crystal & case & functional & remark & log10 of the backward rate constant in s⁻¹ (300 °C, per site at unit coverages) \\
\hline
step CH$_{3}$OH* + F* → CH$_{3}$O* + HF* on Mo(110) with a preadsorbed F coverage of 10.7 nm⁻² & 1.12 nm² cell & harmonic transition-state theory on r2SCAN+rVV10//rev-vdW-DF2 & the same calculation in rev-vdW-DF2 missed its lab check on clean surfaces' barriers; an adsorbed state may be short-lived; the layer has a lower arrangement that the search missed & 9.6 \\